r2SCAN+rVV10 run on amorphous SiO2 slab bearing 4.1 OH per square nanometer of surface, band of the bend of OH bonded to Si (mixed with the Si-O stretch of OH bonded to Si; motion of the slab's own bonds; the 2nd highest in wavenumber of 4 such; one mode per cell) at the reacting site before the step O-H* + Hf(NEtMe)4 → O-Hf(NEtMe)3* + HNEtMe, 1.5 nm² supercell (remark: not checked against measurements; one small patch, and a learned potential made the glass) finished: infrared intensity (per cell, field normal to the surface) = 1.9 km/mol
transition-state theory on RPBE with r2SCAN+rVV10's prefactor run on a single Cu adatom on Mo(110) with In in a quarter of its top layer (remark: not checked against measurements; the added element's arrangement is assumed) finished: rate per path of hopping in the easiest direction (25 °C) = 160 s⁻¹, rate per path of hopping in the easiest direction (100 °C) = 19000 s⁻¹, rate per path of hopping in the easiest direction (250 °C) = 4.3e+06 s⁻¹, rate per path of hopping in the easiest direction (400 °C) = 8.8e+07 s⁻¹
DFT-HSE06 run on monoclinic ZnGaInO4 in P2/m, Li_Zn–N_O center, Ga and Zn ordered in rows, charge +3, spin 1/2, on the O site with 2 Ga and 2 Zn at a mean 1.99 Å, about C1 symmetry, nucleus: In with 6 O at 2.08 to 2.24 Å, 3.05 Å from the atom with the most spin finished: quadrupole coupling eQVzz/h of ¹¹⁵In = 155 MHz, field-gradient asymmetry η = 0.64, net spin on the atom (in its Voronoi cell) = 0.004 electrons, net s spin on the atom (in its PAW sphere) = 0.001 electrons, net p spin on the atom (in its PAW sphere) = 0.002 electrons, net d spin on the atom (in its PAW sphere) = 0.002 electrons
r2SCAN-D4//PBE0-D3(BJ) run on gas-phase reaction BCl2(O2CH) → BHCl2 + CO2 (remark: not checked against measurements) finished: reaction enthalpy at 298 K = 57.3 kJ/mol
DFT-PBEsol run on otherwise H-covered Si(001)-2×1, with its top layer of Ge, band of the symmetric B-H stretch of BH2 bonded to two Ge (one mode per cell) at the reacting site after the step B2H6(g) → BH3* + BH3(g) (at the two atoms of one dimer (bare Ge and bare Ge)), 2.4 nm² supercell (remark: not checked against measurements; the product may have lower forms; rough, from few k-points) finished: infrared intensity (per cell, summed over both in-plane directions) = 0.7 km/mol
HSE06 (partly with r2SCAN force constants) + T-matrix and Boltzmann transport run on alpha-Al2O3 in R-3c, In on Al's site, neutral, averaged over directions (remark: the same calculation in r2SCAN missed its lab check) finished: lattice thermal conductivity at 300 K (1e17 defects/cm³) = 37.3 W/(m K), lattice thermal conductivity at 300 K (1e18 defects/cm³) = 37.1 W/(m K), lattice thermal conductivity at 300 K (1e19 defects/cm³) = 35.5 W/(m K), lattice thermal conductivity at 300 K (1e20 defects/cm³) = 27.9 W/(m K), lattice thermal conductivity at 300 K (1e21 defects/cm³) = 14.1 W/(m K)
PBEsol ΔSCF on r2SCAN+rVV10 geometries run on bare Ru(0001), surface Ru atom (bonded to 9 Ru, and to C and Ru of the adsorbate; level with the adsorbate-free surface's top heavy atom) beside reacted Ru(EtCp)2 (split into C14H16Ru (on Ru) and 2 × H (on Ru)), coverage 0.99 per nm² (remark: its lab check passed, but had no case like this; other products may be lower) finished: core-level Ru 3d5/2 binding energy (from the Fermi level, calibrated to one measured line) = 279.72 eV, core-level Ru 3d5/2 binding-energy shift (relative to the substrate's own line) = -0.27 eV
RPBE run on diffusion of the Ni self-interstitial along the coincidence interface of NiAl(110) with bcc Ta(110), 2:3 surface cells in registry, relative rotation 0°, tantalum strained by 0.1% and 0.1% (remark: the same calculation in r2SCAN missed its lab check; an idealized interface) finished: segregation energy from the same defect in bulk NiAl (negative if bound) = -2.90 eV
rev-vdW-DF2 run on hydroxylated (-111) surface of monoclinic HfO2 with 2.3 terminal OH/nm² and 2.3 bridging OH/nm², band of the skeletal bend at W bonded to five F and two O (mixed with the skeletal bend at Hf bonded to F and six O; the 3rd highest in wavenumber of 3 such; one mode per cell) at the reacting site after the step O-H* + WF6 → O-WF5* + HF, 1.3 nm² supercell (remark: such values missed their lab check in r2SCAN+rVV10; the product may have lower forms; less sure, as it couples to atoms that were held) finished: harmonic wavenumber = 307 cm-1
DFT-HSE06 run on Si dangling bond (three Si back bonds) near the interface of HfO2/SiO2/Si(001), 0.6 Å into the Si from interface 4, the lower (001) face of Si against SiO2, total charge 0, reaction: Si• + HF → Si-F + H (remark: one path at one site in one model; the released atom ends up bonded, not free; the reactants have a lower arrangement; not checked against measurements) finished: forward barrier = 1.37 eV, reaction energy (final less initial state) = 0.06 eV
transition-state theory on r2SCAN+rVV10 run on NH2/NH-terminated amorphous Si3N4 (4.3 NH2/nm², 4.3 NH/nm²), reaction N-H* + HfCp2Cl2 → N-Hf(C5H5)2Cl* + HCl (HfCp2Cl2 = dichlorobis(cyclopentadienyl)hafnium) at a full inhibitor layer of acetic acid (bound by AcOH + NH2* → C2H3O2* + NH3; 4.3 per nm²), A = 1.16 nm², P = 10 Pa (remark: not checked against measurements; a higher saddle may lie on the way; a spectator ligand has slipped on or left its metal; its edge-sharing tetrahedra may be unusually reactive; one patch of a glass that a learned potential made; the slab has a lower form; with estimated vibrations) finished: log10 of the prefactor of the reaction from the adsorbed state in s⁻¹ (250 °C) = 11.3, log10 of the rate constant of the reaction from the adsorbed state in s⁻¹ (250 °C) = -23.3
scalar-relativistic Hartree-Fock run on an isolated pair of neutral Rb and Sn atoms, lowest electronic state found, relative to the separate atoms (remark: not checked against measurements) finished: interaction energy (0.7 Å apart) = 946.0 eV, interaction energy (0.8 Å apart) = 576.8 eV, interaction energy (0.9 Å apart) = 357.9 eV, interaction energy (1 Å apart) = 231.0 eV, interaction energy (1.1 Å apart) = 154.8 eV, interaction energy (1.2 Å apart) = 106.7 eV
r2SCAN+rVV10 run on single Cu adatom on the W(110) surface alloy with 25 at.% Pt in the outermost layer (remark: the added element's arrangement is assumed) finished: energy change on exchange with a surface atom = -0.057 eV
optB88-vdW//rev-vdW-DF2 run on the reaction SiCl2CH3* → CH3* + SiCl2* on Si-terminated IrSi(011) (axes b < a < c) (remark: not checked against measurements) finished: reaction energy (each species adsorbed separately) = -0.40 eV
r2SCAN+rVV10 run on a free-standing (100) film of 8 cation layers cut from tetragonal (P42/nmc) ZrO2, indexed on a 3.6 × 3.6 × 5.2 Å cell, with 1 × (O replaced by 2 F) on each face per 37 Å² cell (remark: not checked against measurements; it may have no barrier to the lower form; rough, as the bare film leaves this phase; only metastable) finished: energy change from the bare film (per O replaced by 2 F, taking up HF and giving off H2O, negative if favorable) = -2.457 eV
r2SCAN + a Boltzmann size-effect model run on FeB-type HfSi, (101)-oriented single crystal, current in the (101) plane at 90° to [010], completely diffuse boundary scattering at the surfaces (remark: not checked against measurements; its bulk resistivity comes from a calculation that missed its lab check) finished: square-wire resistivity at 295 K (5 nm wide) = 85.7 μΩ cm, square-wire resistivity at 295 K (10 nm wide) = 52.2 μΩ cm, square-wire resistivity at 295 K (20 nm wide) = 34.9 μΩ cm
HSE06 (partly with r2SCAN force constants) + T-matrix and Boltzmann transport run on wurtzite AlN in P63mc, interstitial Si, charge +2, no free-carrier scattering, 1e20 defects/cm³, 300 K, relaxation-time approximation (remark: the same calculation in r2SCAN missed its lab check on dopants that give free carriers; the defect's scattering is probably a little low; rough, as a distortion around the defect is nearly unstable) finished: phonon frequency (below which 50% of the heat is carried) = 4.4 THz, phonon mean free path (below which 50% of the heat is carried) = 190 nm
r2SCAN+rVV10 run on rutile TiO2 with 2 Ti replaced by Sc and 1 by Mo in a supercell of 8 formula units, most stable configuration found, fully relaxed cell, orthorhombic Imm2, parent rutile axes with a ≤ b (remark: not checked against measurements; the cell is polar, so this may be a frozen ferroelectric's response; undoped rutile TiO2 comes out much too soft; includes local shifts around the defects) finished: ionic polarization from formal charges = 15.5 μC/cm²
DFT-r2SCAN run on Si at the Σ9 (221)[1-10] symmetric tilt grain boundary in fcc Cu, substituting for Cu 3.4 Å from the boundary plane, one solute atom per 0.77 nm² (remark: this method missed its lab check) finished: segregation energy from a substitutional site in bulk Cu (negative if bound) = 0.10 eV